{"compound": "Si(100)-p(2×2) (clean, buckled dimers)", "system": "band of the Hf-N stretch of N bonded to two C and Hf (mixed with the rock of CH3 bonded to C; 2 modes per cell) at the reacting site after the step Hf(NEtMe)4 → Hf(NEtMe)3* + NEtMe*, supercell cross-section 1.2 nm²", "method": "DFT (PBEsol)", "remark": "the product may have lower forms", "average length of the bonds undergoing the stretching vibration [Å]": 2.002}
{"compound": "Si/Ti-terminated Ti₅Si₃(0001) with adsorbed SiH₂CH₃", "method": "rev-vdW-DF2", "remark": "this method missed its lab check; the program warned about an electronic state", "formation energy taking CH₄(g), SiH₄(g) and H₂(g) as reference states [eV]": -1.96}
{"compound": "vapor-phase oxidative addition (OA) step RuCl₂(CO)₂ + CH₃OH → RuH(CH₃O)Cl₂(CO)₂", "method": "ωB97M-V//ωB97X-D3(BJ)", "transmission coefficient κ (Eckart tunneling, highest TS, 100 °C)": 1.8, "transmission coefficient κ (Eckart tunneling, highest TS, 200 °C)": 1.4, "transmission coefficient κ (Eckart tunneling, highest TS, 300 °C)": 1.3, "transmission coefficient κ (Eckart tunneling, highest TS, 400 °C)": 1.2}
{"compound": "organosilicate glass (SiCOH) with one methyl group to each Si (modelled as Si22C22O33H66)", "system": "reaction Si-O + H2S → Si-SH + H-O of one molecule with one Si-O bond, mean over 3 typical bonds", "method": "r2SCAN+rVV10", "remark": "this method missed its lab check on reaction energies; the glass is a bond-switching model", "overall reaction energy from the free gas molecule and guest-free glass to the product (negative if downhill) [eV]": 0.85}
{"compound": "the reaction NiCp(NO)(g) + SiCl4(g) + 5 H2(g) → NiSi(s) + CpH(g) + 4 HCl(g) + NH3(g) + H2O(g)", "method": "r2SCAN+rVV10//rev-vdW-DF2", "remark": "this method missed its lab check, putting depositions too far uphill", "reaction energy (electronic) [eV]": -1.45, "ΔG at 200 °C with each gas at 1 bar [eV]": -1.36, "ΔG at 300 °C with each gas at 1 bar [eV]": -1.45, "ΔG at 400 °C with each gas at 1 bar [eV]": -1.53}
{"compound": "amorphous SiO2 with 1.4 free OH per nm²", "system": "etch step (*O)2SiF2 + HF(g) + NH3(g) → (*O)SiF3 + *OH + NH3(g) (HF breaking the Si-O back bond, with NH3 as the proton's relay; once the site has reacted with 1 HF), at the Si that starts bonded to F at 1.58, F at 1.58, O at 1.59 and O at 1.60 Å, whose 1.60 Å bond breaks, 1.45 nm² cell", "method": "rev-vdW-DF2//r2SCAN+rVV10", "remark": "not checked against measurements; one patch of a glass that a learned potential made; one site of one small amorphous model; the surface is metastable, as it has a lower form", "ΔE_rxn with reactants and products at infinite separation [eV]": -0.32, "E(separated products) − E(separated reactants) at the best site found [eV]": -0.57, "energy change on forming the adsorbed products from the separated reactants [eV]": -1.01}
{"compound": "gaseous SiH2(nPr)", "system": "name: dihydrido(propyl)silicon", "method": "binary-encounter-Bethe (BEB) theory on G0W0 levels//ωB97X-D3(BJ)", "remark": "not checked against measurements", "total electron impact ionisation cross-section at 70 eV [Å²]": 13.4, "total electron impact ionisation cross-section at 100 eV [Å²]": 12.7, "total electron impact ionisation cross-section at 200 eV [Å²]": 9.72, "total electron impact ionisation cross-section at 500 eV [Å²]": 5.53, "total electron impact ionisation cross-section at 1000 eV [Å²]": 3.31}
{"compound": "bilayer MgBr₂ stacked AbC AcB with one layer rotated in plane by 180°", "system": "stacking written from the bottom layer up, anion sites capitalized", "method": "rev-vdW-DF2", "remark": "not checked against measurements; sensitive to the choice of valence shells", "perpendicular distance between facing atomic planes of neighbouring layers [Å]": 3.261}